Simulation summary

Calculations on Cu16In7VO32 (C2) with r2SCAN+U yield a crystallographic density D_x of 6.94 g/cm3 and an energy above the lowest-energy combination of other phases of 74 meV/atom.
With G₀W₀@r2SCAN, we obtain for Mg4HgS5 (I-4) a theoretical G₀W₀ gap of 4.20 eV.